Simulation summary

1. Ti3Al (P63/mmc), Ag substituting for Al, 1 in 6: r²SCAN lattice constant a 5.742 Å, lattice constant c 4.662 Å, mean distance from the doped site to its 12 nearest neighbours 2.889 Å, change in volume per atom 0.458 %
2. cubic La2O3 (Ia-3), Cd substituting for La (site 1 of 2), 1 in 16: r²SCAN lattice constant a 11.34 Å, mean distance from the doped site to its 6 nearest neighbours 2.377 Å, change in volume per atom -1.148 %
3. ordered Hf0.8Zr0.2SSe (P3m1, #156), I at the S position (I_S) (site 2 of 5), 1/15 substitution: r²SCAN+D3(BJ) lattice constant a 3.704 Å, lattice constant c 30.57 Å, mean distance from the doped site to its 3 nearest neighbours 3.003 Å, change in volume per atom 1.606 %
4. Ca4BiTe2Br (I4/mmm, #139): HSE lattice constant a 6.343 Å, lattice constant c 12.89 Å, density 4.508 g/cm³, mean distance to the nearest neighbour 3.146 Å, shortest distance between two atoms 3.101 Å
5. Sr2FeGa3 (P63/mmc), Ni substituting for Fe, 1 in 6: GGA-PBEsol (remark: not the ground state) lattice constant a 5.858 Å, lattice constant c 8.462 Å, mean distance from the doped site to its 6 nearest neighbours 2.613 Å, change in volume per atom -0.547 %
6. MgCdHgTe3 (P-4m2, #115), vanadium at the Cd position, 1/4 substitution: r²SCAN lattice constant a 4.636 Å, lattice constant c 19.29 Å, mean distance from the doped site to its 4 nearest neighbours 2.743 Å, change in volume per atom -0.851 %
7. TiRh2Al8 (Immm, #71): r²SCAN lattice constant a 3.929 Å, lattice constant b 7.479 Å, lattice constant c 11.45 Å
8. Cs2CaI4 (I4/mmm), Cl substituting for I (2-fold site), 1 in 20: r²SCAN lattice constant a 6.167 Å, lattice constant c 19.01 Å, mean distance from the doped site to its nearest neighbour 2.627 Å, change in volume per atom -0.303 %
9. Ba2Nb5O9 (P4/mmm, #123), Ta at the Nb position (Ta_Nb) (5-fold site), 1/10 substitution: r²SCAN lattice constant a 4.176 Å, lattice constant c 12.24 Å, mean distance from the doped site to its 5 nearest neighbours 2.085 Å, change in volume per atom -0.156 %
10. Ag2CuAl (P4mm, #99): r²SCAN lattice constant a 2.989 Å, lattice constant c 6.770 Å
11. Ni3Cu4 (I4/mmm, #139): r²SCAN lattice constant a 2.493 Å, lattice constant c 24.76 Å
12. α-titanium aluminum carbide 312, Fe at the Al position (Fe_Al), 1/8 substitution: r²SCAN lattice constant a 3.065 Å, lattice constant c 18.62 Å, mean distance from the doped site to its 12 nearest neighbours 2.972 Å, change in volume per atom -0.346 %